Computed values

monoclinic CsAlSnO4 (P21, no. 4) was studied in r2SCAN, where its density equals 4.35 g/cm³, its signed distance to the hull of all other phases (positive above) equals 84 meV per atom and its cohesion energy equals 5.00 eV per atom. Within r2SCAN, tetragonal Ca3YO3N (I-42m, no. 121) is found to have a calculated band gap of 2.45 eV. Within r2SCAN, orthorhombic Ta2MoC3 (Immm, no. 71) is found to have an atomic volume of 10.9 Å³ per atom. Within r2SCAN, SrSc6Hf7N14 (R-3) is found to have an atomic volume of 11.9 Å³ per atom. Within r2SCAN+rVV10, hexagonal HgXe35(11-22) surface (P-6m2, no. 187) is found to have a surface formation energy of 0.07 J/m^2. Within HSE06, rhombohedral Ca8Sn2Te9 (R-3m, no. 166) is found to have a calculated band gap of 0.56 eV. rhombohedral BaMgTe2 (R-3m, no. 166) was studied in r2SCAN+rVV10, where its net magnetization equals 0.00 Bohr magnetons per atom. Within r2SCAN+rVV10, CsWS3 (C2/m) is found to have a formation energy of -1.01 eV per atom.